We ran HISS on a thin (100)-oriented layer of SrMnRhGe2 (around 8 angstroms thick, outermost manganese swapped out for copper) (remark: doubtful) and found that its work function φ is 3.55 eV.
When the (110) face of Ta2Nb2Ru (space group I4/mmm, no. 139) (9.0 Å thick film) is calculated with DFT-LDA, the work function φ is 4.71 eV.
When neutral Cu_i in LaCrF6 (space group Fm-3m, no. 225) (32-atom host supercell) is calculated with HSE06 hybrid DFT (remark: doubtful: two programs disagree under PBEsol), the theoretical widest DOS gap near the Fermi level EF is 1.908 eV, the theoretical HOMO-LUMO gap is 1.622 eV and the total spin moment ms of the cell is 13 Bohr magnetons.
We ran r2SCAN+SOC on Ca_Sr in SrRuIr2Ga4 (space group R-3m, no. 166) (site fraction 1/4) (remark: doubtful: it includes the strain energy of another functional's geometry) and found that its substitution energy E_sub is 0.01 eV.
When ScSnO2 (space group R-3m, no. 166) is calculated with r2SCAN meta-GGA, the a is 3.203 Å, the c-axis length is 20.08 Å, the volumetric mass density is 5.463 g/cm3, the ⟨dNN⟩ is 2.169 Å and the min. internuclear distance is 2.126 Å.
When neutral V_Hf in YHfSb (space group P4/nmm, no. 129) (supercell size: 24 atoms, reference: pure elements) is calculated with revTPSS (remark: doubtful: it includes the strain energy of another functional's geometry), the formation enthalpy is 1.78 eV.
When ramsdellite TiO2 (space group Pnma) is calculated with DFT (PBEsol), the energy at which optical absorption first reaches 10 per micrometre is 3.004 eV, the n at 589 nm is 2.717, the absorption index k at 589 nm is 0.000 and the n at 193 nm is 2.270. Measurements on TiO2 (phase not stated) find a refractive index of 2.7 (at 632 nm, 298 K).
We ran DFT (PBEsol) on neutral As_i in Zr7As4 (space group P-1, no. 2) (44-atom host supercell) and found that its density of states within about 0.4 eV of the Fermi energy is 0.627 states/eV per atom.
When the (010) face of LaCrS3 (space group Pnma, no. 62) (7.5 Å thick film) is calculated with r2SCAN+rVV10, the net spin moment is 0.60 Bohr magnetons per atom.
We ran rVV10 on Br_S in GeS2 (space group P42/nmc, no. 137) (site fraction 1/16) and found that its substitution energy E_sub is 0.59 eV.
When the (10-10) face of ZrAgAl (space group P-62m, no. 189) (5.9 Å thick film) is calculated with HSE06 hybrid DFT, the theoretical band-gap energy is 0.00 eV.
When CoPdNi2 (space group P-6m2, no. 187) is calculated with EAM (force field), the compression modulus is 152 GPa.
When neutral Mg_Zr in MgZrCu4 (space group F-43m, no. 216) (supercell size: 24 atoms, reference: pure elements) is calculated with DFT (PBEsol), the formation enthalpy is 0.07 eV.
We ran HSE06 hybrid DFT on neutral Te_Se (next to 1 Pd, 2 Pt and 1 Te) in PtPdTe2Se2 (space group Pc, no. 7) (24-atom host supercell) and found that its theoretical HOMO-LUMO gap is 0.000 eV.
We ran DFT (PBEsol) on the (11-20) surface of FeCo4Ni3 (space group R3m) (6.1 Å film) and found that its surface energy σ is 2.80 J/m2.
When Ir_Hf in tetragonal SrHfO3 (space group I4/mcm, no. 140) (site fraction 1/8) is calculated with rVV10, the total spin moment ms of the cell is 1.002 Bohr magnetons and the largest on-site spin moment is 0.617 Bohr magnetons.
When the (001) face of face-centered cubic Pt (9.8 Å thick film) is calculated with SevenNet-l3i5 (machine-learned potential), the surface energy σ is 1.56 J/m2. Measurements on Pt (Fm-3m) find a mean surface energy of 2.28 J/m² (solid at melting point).
We ran HSE06+D3(BJ) on ZrTi3Te12 (space group Cm, no. 8) and found that its theoretical band-gap energy is 0.00 eV.
When Ag3CuIn (space group Pnma, no. 62) is calculated with r2SCAN meta-GGA, the density of states within about 0.4 eV of the Fermi energy is 0.259 states/eV per atom.
When Ta_W in triclinic CuWO4 (site fraction 1/4) is calculated with r2SCAN+rVV10 (remark: not the ground state; doubtful: it includes the strain energy of another functional's geometry), the substitution energy E_sub is -0.86 eV.
We ran PET-MAD-S 1.6 (machine-learned potential) on Ag5Al (space group Cmmm) and found that its mean atomic volume is 17.0 Å³/atom.
When SrIr2In2 (space group Fmmm, no. 69) is calculated with v2-sregTM, the reflectivity R(λ = 589 nm) is 55.34 %, the n at 589 nm is 2.792, the absorption index k at 589 nm is 3.260, the n at 193 nm is 1.637 and the absorption index k at 193 nm is 1.747.
We ran vdW-DF-C09 on F_O in La4Cu2O (space group I4/mmm, no. 139) (site fraction 1/5) (remark: doubtful: it includes the strain energy of another functional's geometry) and found that its substitution energy E_sub is 0.77 eV.
When neutral C_i in Ag2GaAl6 (space group C2/m, no. 12) (supercell size: 27 atoms, reference: pure elements) is calculated with r2SCAN meta-GGA, the formation enthalpy is 1.23 eV.